Calculated properties

| Formula | Case | Method | Remark | Result |
|---|---|---|---|---|
| O vacancy with 2 added H atoms near the amorphous Al2O3/amorphous InGaZnO4 interface | 2.5 Å into the amorphous InGaZnO4 from interface 2 | HISS | one site in one model; includes a wider rearrangement of the stack; not checked against measurements | E_bind(2 H) referenced to free atoms, positive for binding, at E_F = E_C of a-InGaZnO4 4.98 eV |
| O vacancy with 2 added H atoms near the amorphous HfO2/amorphous InGaZn4O7 interface | 0.9 Å into the amorphous InGaZn4O7 from interface 2 | HISS | one site in one model; includes a wider rearrangement of the stack; not checked against measurements | E_bind(2 H) referenced to free atoms, positive for binding, at E_F = E_C of a-InGaZn4O7 5.64 eV |
| O vacancy with 2 added H atoms near the amorphous Al2O3/amorphous InGaZn4O7 interface | 0.2 Å into the amorphous InGaZn4O7 from interface 2 | HISS | one site in one model; a lower structure may be missing; the passivant doesn't stay bonded at the defect; includes a wider rearrangement of the stack; not checked against measurements | −ΔE for the capture of 2 free H atoms, E_F at the VBM of a-InGaZn4O7 11.53 eV; energy required to remove 2 H as free atoms, with E_F at the mid-gap of amorphous InGaZn4O7 8.14 eV |
| an O vacancy with added 2 H near the interface of amorphous HfO2 on amorphous InGa3Zn2O8 | 5.8 Å into the amorphous HfO2 from interface 1 | HISS | one site in one model; a lower structure may be missing; the passivant doesn't stay bonded at the defect; not checked against measurements | −ΔE for the capture of 2 free H atoms, E_F at the VBM of a-InGa3Zn2O8 12.29 eV; energy required to remove 2 H as free atoms, with E_F at the mid-gap of amorphous InGa3Zn2O8 8.48 eV |
| O vacancy with 2 added H atoms near the amorphous Al2O3/amorphous InGa3Zn2O8 interface | 1.2 Å into the amorphous Al2O3 from interface 1 | r²SCAN | one site in one model; includes a wider rearrangement of the stack; not checked against measurements | passivation energy gain relative to 2 free H atoms (positive = bound), for charge +1 both with and without the added atoms 4.23 eV; passivation energy gain relative to 2 free H atoms (positive = bound), for charge 0 both with and without the added atoms 4.25 eV |
| O vacancy with 2 added H near the a-SiO2/a-InGaZnO4 interface (model 2) | 1.8 Å into the amorphous SiO2 from interface 2 | HSE06 | one site in one model; not checked against measurements | passivation energy gain relative to 2 free H atoms (positive = bound), for charge +2 both with and without the added atoms 4.97 eV; passivation energy gain relative to 2 free H atoms (positive = bound), for charge +1 both with and without the added atoms 4.00 eV; passivation energy gain relative to 2 free H atoms (positive = bound), for charge 0 both with and without the added atoms 4.63 eV; E_bind(2 H) referenced to free atoms, positive for binding, at E_F = E_C of a-InGaZnO4 4.97 eV |
| O vacancy with 2 added H atoms near the amorphous HfO2/amorphous InGaZnO4 interface | 5.7 Å into the amorphous HfO2 from interface 1 | HSE06 | one site in one model; a lower structure may be missing; not checked against measurements | passivation energy gain relative to 2 free H atoms (positive = bound), for charge +2 both with and without the added atoms 4.56 eV |
| an O vacancy with added 2 H near the interface of amorphous HfO2 on amorphous In2O3 | 2.0 Å into the amorphous HfO2 from interface 1 | HSE06 | one site in one model; a lower structure may be missing; the passivant doesn't stay bonded at the defect; not checked against measurements | −ΔE for the capture of 2 free H atoms, E_F at the VBM of a-In2O3 11.19 eV; energy required to remove 2 H as free atoms, with E_F at the mid-gap of amorphous In2O3 9.15 eV; E_bind(2 H) referenced to free atoms, positive for binding, at E_F = E_C of a-In2O3 7.11 eV |
| In vacancy with 2 added H atoms near the amorphous Al2O3/amorphous In3GaZn2O8 interface | 2.3 Å into the amorphous In3GaZn2O8 from interface 1 | HISS | one site in one model; includes a wider rearrangement of the stack; not checked against measurements | passivation energy gain relative to 2 free H atoms (positive = bound), for charge +2 both with and without the added atoms 9.72 eV; passivation energy gain relative to 2 free H atoms (positive = bound), for charge -1 both with and without the added atoms 9.09 eV; −ΔE for the capture of 2 free H atoms, E_F at the VBM of a-In3GaZn2O8 9.72 eV; E_bind(2 H) referenced to free atoms, positive for binding, at E_F = E_C of a-In3GaZn2O8 7.97 eV |
| O vacancy with 2 added H atoms near the amorphous HfO2/amorphous In3GaZn2O8 interface | 0.5 Å into the amorphous In3GaZn2O8 from interface 1 | r²SCAN | one site in one model; a lower structure may be missing; the passivant doesn't stay bonded at the defect; a nearby site is lower; a lower state of another sort isn't counted; includes a wider rearrangement of the stack; not checked against measurements | −ΔE for the capture of 2 free H atoms, E_F at the VBM of a-In3GaZn2O8 6.98 eV |
| a Si vacancy with added 2 H near the interface of SiO2 on 4H-SiC(11-20) | 2.3 Å into the 4H-SiC from interface 1 | HISS | one site in one model; the defect moves or rebonds away from this site; a broken-symmetry spin state; not checked against measurements | passivation energy gain relative to 2 free H atoms (positive = bound), for charge 0 both with and without the added atoms 7.48 eV; binding energy (positive if bound) relative to 2 free H atoms (Fermi level at the VBM of 4H-SiC) 4.05 eV; binding energy (positive if bound) relative to 2 free H atoms (Fermi level at mid-gap of 4H-SiC) 7.15 eV |
| O vacancy with 2 added H atoms near the amorphous Al2O3/bixbyite In2O3(001) interface | 5.2 Å into the amorphous Al2O3 from interface 1 | HISS | one site in one model; not checked against measurements | passivation energy gain relative to 2 free H atoms (positive = bound), for charge 0 both with and without the added atoms 5.54 eV |
| O vacancy with 2 added H atoms near the amorphous Al2O3/amorphous SiO2 interface | 1.2 Å into the amorphous Al2O3 from interface 1 | HSE06 | one site in one model; a nearby site is lower; a lower state of another sort isn't counted; not checked against measurements | passivation energy gain relative to 2 free H atoms (positive = bound), for charge 0 both with and without the added atoms 5.61 eV; E_bind(2 H) referenced to free atoms, positive for binding, at E_F = E_C of a-Al2O3 5.61 eV |
| Si vacancy with added 2 H near the interface of Si3N4 on Si(001) | 3.8 Å into the Si from interface 1 | HSE06 | one site in one model; includes a wider rearrangement of the stack; not checked against measurements | passivation energy gain relative to 2 free H atoms (positive = bound), for charge +2 both with and without the added atoms 5.79 eV; binding energy (positive if bound) relative to 2 free H atoms (Fermi level at the VBM of Si) 5.79 eV |
| missing O atom with 2 H atoms added, near the boundary of monoclinic HfO2(001) on amorphous SiO2 | 1.5 Å into the monoclinic HfO2 from interface 1 | HSE06 | one site in one model; not checked against measurements | binding energy (positive if bound) relative to 2 free H atoms (Fermi level at the CBM of monoclinic HfO2) 6.45 eV |